formula  system  functional  remark  core-level O 1s binding-energy shift (relative to its element's mean in the defect-free film) [eV]
non-crystalline InGaZnO₄  O atom (neighbours Zn at 1.95 Å (which has 4 O), Ga at 1.96 Å (5 O), Zn at 2.05 Å (5 O), In at 2.13 Å (5 O); 2.54 Å from the defect) at interstitial H (charge -1; as H on metal; nearest metals Zn at 1.7 Å, In at 1.8 Å, Ga at 2.9 Å, Zn at 3.0 Å and In at 3.2 Å)  r2SCAN ΔSCF  not checked against measurements; a learned potential made the glass; usually not the lowest form at this charge; includes a lasting rearrangement of the glass; without the cell's charged background, about 0.2 eV higher per unit of positive charge  -0.58